At the DFT-r2SCAN level, RaSrPdO2F2 (I4mm) shows a number of electrons in occupied 4d states per Pd atom of 8.6, an occupied Pd 4d band center relative to the Fermi level of -2.46 eV, a number of electrons in occupied 2p states per O atom of 5.1, an occupied O 2p band center relative to the Fermi level of -2.69 eV, a number of electrons in occupied 2p states per F atom of 5.8 and an occupied F 2p band center relative to the Fermi level of -4.16 eV.
At the DFT-r2SCAN level, vlodavetsite (Ca2Al(SO4)2ClF2·4H2O) shows a number of electrons in occupied 3p states per Cl atom of 5.8, a normalized first moment of the occupied Cl 3p projected density of states about the VBM of -0.36 eV, a number of electrons in occupied 2p states per O atom of 5.0, a normalized first moment of the occupied O 2p projected density of states about the VBM of -3.25 eV, a number of electrons in occupied 2p states per F atom of 5.7 and a normalized first moment of the occupied F 2p projected density of states about the VBM of -3.36 eV.
At the DFT-r2SCAN level, ScHf2Al2 (P4/mbm) shows a number of electrons in occupied 3d states per Sc atom of 1.7, an occupied Sc 3d band center relative to the Fermi level of -1.03 eV, a number of electrons in occupied 5d states per Hf atom of 3.2, an occupied Hf 5d band center relative to the Fermi level of -1.55 eV, a number of electrons in occupied 3p states per Al atom of 2.4 and an occupied Al 3p band center relative to the Fermi level of -2.42 eV.
At the DFT-r2SCAN level, SrRuO4F (C2/m) shows a number of electrons in occupied 4d states per Ru atom of 5.2, a normalized first moment of the occupied Ru 4d projected density of states about the VBM of -6.55 eV, a number of electrons in occupied 2p states per O atom of 4.7, a normalized first moment of the occupied O 2p projected density of states about the VBM of -3.80 eV, a number of electrons in occupied 2p states per F atom of 5.7 and a normalized first moment of the occupied F 2p projected density of states about the VBM of -3.40 eV.
At the DFT-r2SCAN level, Y3Co2Ag (P4/mmm) shows a number of electrons in occupied 4d states per Y atom of 2.3, an occupied Y 4d band center relative to the Fermi level of -1.73 eV, a number of electrons in occupied 3d states per Co atom of 7.8, an occupied Co 3d band center relative to the Fermi level of -1.80 eV, a number of electrons in occupied 4d states per Ag atom of 9.7 and an occupied Ag 4d band center relative to the Fermi level of -5.21 eV.
At the DFT-r2SCAN level, Ta2CAs (P63/mmc) shows a number of electrons in occupied 4p states per As atom of 3.7 and an occupied As 4p band center relative to the Fermi level of -4.47 eV.
At the DFT-r2SCAN level, RaReO4 (I41/a) shows a number of electrons in occupied 5d states per Re atom of 4.1, a normalized first moment of the occupied Re 5d projected density of states about the VBM of -6.66 eV, a number of electrons in occupied 2p states per O atom of 4.9 and a normalized first moment of the occupied O 2p projected density of states about the VBM of -5.11 eV.
According to r2SCAN+rVV10, Sr2NI (P63/mmc) has a number of electrons in occupied 2p states per N atom of 4.8, a normalized first moment of the occupied N 2p projected density of states about the VBM of -0.33 eV, a number of electrons in occupied 5p states per I atom of 5.7 and a normalized first moment of the occupied I 5p projected density of states about the VBM of -3.33 eV.
At the DFT-r2SCAN level, Cu4AuGe (Imma) shows a number of electrons in occupied 4p states per Ge atom of 3.1 and an occupied Ge 4p band center relative to the Fermi level of -4.31 eV.
According to DFT-r2SCAN, Ca4DyO(BO3)3 (Cm) has a number of electrons in occupied 5d states per Dy atom of 1.2, a normalized first moment of the occupied Dy 5d projected density of states about the VBM of -2.33 eV, a number of electrons in occupied 2p states per B atom of 1.1, a normalized first moment of the occupied B 2p projected density of states about the VBM of -4.13 eV, a number of electrons in occupied 2p states per O atom of 5.1 and a normalized first moment of the occupied O 2p projected density of states about the VBM of -2.28 eV.
According to DFT-r2SCAN, U4RuPt (P1) has a number of electrons in occupied 5d states per Pt atom of 8.5 and an occupied Pt 5d band center relative to the Fermi level of -4.30 eV.
According to r2SCAN+rVV10, C4H6CuO5 (Pmn21) has a number of electrons in occupied 2p states per O atom of 4.8 and a normalized first moment of the occupied O 2p projected density of states about the VBM of -4.28 eV.
According to DFT-r2SCAN, Hf3Ni4Bi2Sb2 (I-42m) has a number of electrons in occupied 6p states per Bi atom of 3.6, a normalized first moment of the occupied Bi 6p projected density of states about the VBM of -3.35 eV, a number of electrons in occupied 5s states per Sb atom of 1.5, a normalized first moment of the occupied Sb 5s projected density of states about the VBM of -9.77 eV, a number of electrons in occupied 5p states per Sb atom of 3.8 and a normalized first moment of the occupied Sb 5p projected density of states about the VBM of -3.04 eV.
At the DFT-r2SCAN level, Ba2Zn3SnGe4 (P-4m2) shows a number of electrons in occupied 5p states per Ba atom of 6.0, an occupied Ba 5p band center relative to the Fermi level of -13.95 eV, a number of electrons in occupied 3d states per Zn atom of 10, an occupied Zn 3d band center relative to the Fermi level of -7.62 eV, a number of electrons in occupied 5s states per Sn atom of 1.5 and an occupied Sn 5s band center relative to the Fermi level of -7.74 eV.
At the DFT-r2SCAN level, Cs3ClF6 (Immm) shows a number of electrons in occupied 5p states per Cs atom of 5.9, a normalized first moment of the occupied Cs 5p projected density of states about the VBM of -5.70 eV, a number of electrons in occupied 3p states per Cl atom of 3.5, a normalized first moment of the occupied Cl 3p projected density of states about the VBM of -6.25 eV, a number of electrons in occupied 2p states per F atom of 5.6 and a normalized first moment of the occupied F 2p projected density of states about the VBM of -2.66 eV.
At the DFT-r2SCAN level, K3Gd(BO3)2 (Pnnm) shows a number of electrons in occupied 3p states per K atom of 6.0, a normalized first moment of the occupied K 3p projected density of states about the VBM of -12.45 eV, a number of electrons in occupied 5d states per Gd atom of 1.3, a normalized first moment of the occupied Gd 5d projected density of states about the VBM of -3.21 eV, a number of electrons in occupied 4f states per Gd atom of 7.1 and a normalized first moment of the occupied Gd 4f projected density of states about the VBM of -2.55 eV.
At the DFT-r2SCAN level, IrZn7 (Fm-3m) shows a number of electrons in occupied 5d states per Ir atom of 8.6, an occupied Ir 5d band center relative to the Fermi level of -2.87 eV, a number of electrons in occupied 3d states per Zn atom of 10 and an occupied Zn 3d band center relative to the Fermi level of -7.96 eV.
At the DFT-r2SCAN level, Pr2Rh3Ge5 (Ibam) shows a number of electrons in occupied 4p states per Ge atom of 2.7 and an occupied Ge 4p band center relative to the Fermi level of -3.41 eV.
At the DFT-r2SCAN level, Sc4PdAl (F-43m) shows a number of electrons in occupied 3d states per Sc atom of 1.8, an occupied Sc 3d band center relative to the Fermi level of -1.33 eV, a number of electrons in occupied 4d states per Pd atom of 9.2, an occupied Pd 4d band center relative to the Fermi level of -3.98 eV, a number of electrons in occupied 3p states per Al atom of 2.7 and an occupied Al 3p band center relative to the Fermi level of -2.32 eV.
At the DFT-r2SCAN level, Hf2Zr2Pd (C2/m) shows a number of electrons in occupied 5d states per Hf atom of 3.0, an occupied Hf 5d band center relative to the Fermi level of -1.66 eV, a number of electrons in occupied 4d states per Zr atom of 3.1, an occupied Zr 4d band center relative to the Fermi level of -1.58 eV, a number of electrons in occupied 4d states per Pd atom of 9.2 and an occupied Pd 4d band center relative to the Fermi level of -3.98 eV.
According to DFT-r2SCAN, Rh5Zn2GeB2 (P4/mbm) has a number of electrons in occupied 4d states per Rh atom of 8.4, an occupied Rh 4d band center relative to the Fermi level of -3.27 eV, a number of electrons in occupied 3d states per Zn atom of 10, an occupied Zn 3d band center relative to the Fermi level of -7.52 eV, a number of electrons in occupied 4s states per Ge atom of 1.3 and an occupied Ge 4s band center relative to the Fermi level of -10.22 eV.
At the DFT-r2SCAN level, Au4InGaSn2 (Imma) shows a number of electrons in occupied 5p states per Sn atom of 2.4 and an occupied Sn 5p band center relative to the Fermi level of -3.56 eV.
At the DFT-r2SCAN level, Sc3ZnGa3 (C2/m) shows a number of electrons in occupied 4p states per Ga atom of 2.8 and an occupied Ga 4p band center relative to the Fermi level of -2.43 eV.
At the r2SCAN+rVV10 level, PtSn(NH3)4Cl6 (Cmce) shows a number of electrons in occupied 5d states per Pt atom of 8.6, a normalized first moment of the occupied Pt 5d projected density of states about the VBM of -0.99 eV, a number of electrons in occupied 5s states per Sn atom of 1.1, a normalized first moment of the occupied Sn 5s projected density of states about the VBM of -8.82 eV, a number of electrons in occupied 5p states per Sn atom of 1.1 and a normalized first moment of the occupied Sn 5p projected density of states about the VBM of -4.12 eV.
At the r2SCAN+rVV10 level, NH4(HF)7F (P21/c) shows a number of electrons in occupied 2p states per N atom of 4.2, a normalized first moment of the occupied N 2p projected density of states about the VBM of -4.21 eV, a number of electrons in occupied 1s states per H atom of 0.3, a normalized first moment of the occupied H 1s projected density of states about the VBM of -4.64 eV, a number of electrons in occupied 2p states per F atom of 5.6 and a normalized first moment of the occupied F 2p projected density of states about the VBM of -1.44 eV.
At the DFT-r2SCAN level, Zr2FePt3Si4 (P-4m2) shows a number of electrons in occupied 4d states per Zr atom of 3.1, an occupied Zr 4d band center relative to the Fermi level of -2.45 eV, a number of electrons in occupied 3d states per Fe atom of 6.9, an occupied Fe 3d band center relative to the Fermi level of -1.97 eV, a number of electrons in occupied 5d states per Pt atom of 8.9 and an occupied Pt 5d band center relative to the Fermi level of -4.85 eV.
At the r2SCAN+rVV10 level, Tl2MnU2Se6 (C2/m) shows a number of electrons in occupied 6s states per Tl atom of 1.9, an occupied Tl 6s band center relative to the Fermi level of -5.14 eV, a number of electrons in occupied 6p states per Tl atom of 0.9, a number of electrons in occupied 3d states per Mn atom of 5.3, an occupied Mn 3d band center relative to the Fermi level of -3.65 eV and a number of electrons in occupied 6d states per U atom of 2.4.
At the r2SCAN+rVV10 level, C24H30Fe4O14 (P-1) shows a number of electrons in occupied 3d states per Fe atom of 6.0, a normalized first moment of the occupied Fe 3d projected density of states about the VBM of -4.01 eV, a number of electrons in occupied 1s states per H atom of 0.7, a normalized first moment of the occupied H 1s projected density of states about the VBM of -6.17 eV, a number of electrons in occupied 2p states per C atom of 2.6 and a normalized first moment of the occupied C 2p projected density of states about the VBM of -6.23 eV.
At the DFT-r2SCAN level, AmTaO2N (Ama2) shows a number of electrons in occupied 2p states per O atom of 4.9, an occupied O 2p band center relative to the Fermi level of -5.77 eV, a number of electrons in occupied 2p states per N atom of 4.0 and an occupied N 2p band center relative to the Fermi level of -4.36 eV.
At the DFT-r2SCAN level, Ge(PO4)(OH) (P21/c) shows a number of electrons in occupied 4s states per Ge atom of 0.6, a normalized first moment of the occupied Ge 4s projected density of states about the VBM of -9.51 eV, a number of electrons in occupied 4p states per Ge atom of 1.0, a normalized first moment of the occupied Ge 4p projected density of states about the VBM of -6.23 eV, a number of electrons in occupied 1s states per H atom of 0.3 and a normalized first moment of the occupied H 1s projected density of states about the VBM of -6.28 eV.
At the r2SCAN+rVV10 level, KCdUTe3 (P21/m) shows a number of electrons in occupied 3p states per K atom of 6.0, a normalized first moment of the occupied K 3p projected density of states about the VBM of -15.13 eV, a number of electrons in occupied 4d states per Cd atom of 10, a normalized first moment of the occupied Cd 4d projected density of states about the VBM of -9.93 eV, a number of electrons in occupied 6d states per U atom of 2.1 and a number of electrons in occupied 5f states per U atom of 3.2.
At the r2SCAN+rVV10 level, C22H24N4NiO8 (P-1) shows a number of electrons in occupied 2p states per N atom of 3.3, a normalized first moment of the occupied N 2p projected density of states about the VBM of -5.48 eV, a number of electrons in occupied 1s states per H atom of 0.6, a normalized first moment of the occupied H 1s projected density of states about the VBM of -6.71 eV, a number of electrons in occupied 3d states per Ni atom of 8.3 and a normalized first moment of the occupied Ni 3d projected density of states about the VBM of -1.37 eV.